First-principles data

compound	space group	theory	remark	energy of formation [eV/atom]
Ta2CoRu5	I4/mmm	r2SCAN+rVV10	doubtful: it includes the strain energy of another functional's geometry	-0.2